Formula & Symmetry & System & Theory & Remark & Result \\
\hline
orthorhombic TiAgAu$_2$P$_5$ & Pmmm, no. 47 & - & r2SCAN+rVV10 & the magnetic order is undecided & magnetization M 0.03 μB per atom \\
monoclinic BiScTe$_3$ & C2/m, no. 12 & - & r2SCAN+rVV10 & - & mass density 6.47 g cm⁻³; energy relative to competing phases 31 meV atom⁻¹; cohesive energy 3.68 eV per atom \\
Ru2Nb2O5 & P21/m & - & r²SCAN & - & cell volume per atom 14.0 Å3/atom \\
cubic BaTcO$_3$ & Pm$\bar{3}$m, no. 221 & j: 0.42, double counting: following, bands: r2scan, kelvin: 600 & r2SCAN+DMFT at 600 K with J = 0.42 eV & - & minimum of the magnetic-ion character at the VBM and at the CBM (DMFT, 0 if gapless or if the gap is set by a wide band) 0.00 % \\
tetragonal MnFe$_3$PdB$_4$ (112) surface & P4$_2$mc, no. 105 & - & r²SCAN & - & surface energy 1.99 J/m2 \\
triclinic Cu$_4$Bi$_2$O & P$\bar{1}$, no. 2 & - & r2SCAN+rVV10 & - & E$_f$ -0.25 eV per atom \\
orthorhombic LaNbO$_3$ & Pma2, no. 28 & - & r²SCAN & - & energy relative to competing phases -1 meV atom⁻¹ \\
tetragonal AgFeBr$_4$ & P$\bar{4}$2c, no. 112 & - & r2SCAN+U+rVV10 & - & computed band-gap energy 1.76 eV \\